Computed values

tetragonal Yb2Eu2Bi2O [No. 139], +3% biaxial strain in the (001) plane / r²SCAN (remark: 4f moments left out) / spin polarisation of the electronic states near the Fermi level: 98.82 % / maximum spin magnetic moment on a single atom: 6.570 μB